{"formula": "alpha-cristobalite SiO2 (101) surface, single silanol coverage 4.9 /nm²", "case": "reaction O-Ti(C5Me5)(OMe)2* + O3 → O-Ti(OMe)2(C5Me5O3)* (oxidant's insertion; following O-H* + Ti(C5Me5)(OMe)3 → O-Ti(C5Me5)(OMe)2* + MeOH; the grafted Ti is bonded to one O of the surface), 1.63 nm² cell", "xc": "r²SCAN+rVV10", "d(C–O) in the product (shorter of the two new bonds) [angstrom]": 1.46, "longer of the two new C-O bond distances in the product [angstrom]": 1.46}